Calculated properties

formula	symmetry	theory	remark	maximum zone-center phonon frequency (no LO-TO splitting) [cm⁻¹]
FePTe	P2_1/c, #14	hybrid DFT (HSE06)	without LO-TO splitting	442
RbLiS	P4/nmm, #129	DFT (PBEsol)	without LO-TO splitting	394